Simulation summary

We ran TASK on GeSiS$_4$ in I$\bar{4}$ and found that its theoretical excess of the least direct gap over the band gap in TASK is 0.21 eV. When calcium dicarbide in I4/mmm is calculated with TASK, the theoretical excess of the least direct gap over the band gap in TASK is 1.06 eV. We ran TASK on InNa$_3$S$_3$ in C2/c and found that its theoretical excess of the least direct gap over the band gap in TASK is 0.00 eV. We ran TASK on RuSi$_2$ in Cmce and found that its theoretical excess of the least direct gap over the band gap in TASK is 0.14 eV. When CsZnCl3 in C2/m is calculated with TASK, the theoretical excess of the least direct gap over the band gap in TASK is 0.00 eV. When luzonite AlGa$_3$As$_4$ is calculated with TASK, the theoretical excess of the least direct gap over the band gap in TASK is 0.00 eV. We ran TASK on GaNaK$_2$As$_2$ in Ibam and found that its theoretical excess of the least direct gap over the band gap in TASK is 0.04 eV. We ran TASK on Mg2HgS3 in Fdd2 and found that its theoretical excess of the least direct gap over the band gap in TASK is 0.00 eV. When Al2CS in P-3m1 is calculated with TASK, the theoretical excess of the least direct gap over the band gap in TASK is 0.65 eV. When Bi$_4$Se$_5$S in C2/m is calculated with TASK, the theoretical excess of the least direct gap over the band gap in TASK is 0.23 eV. When InScO$_3$ in R$\bar{3}$ is calculated with TASK, the theoretical excess of the least direct gap over the band gap in TASK is 0.19 eV. When BaYCuSe3 in Cmcm is calculated with TASK, the theoretical excess of the least direct gap over the band gap in TASK is 0.19 eV.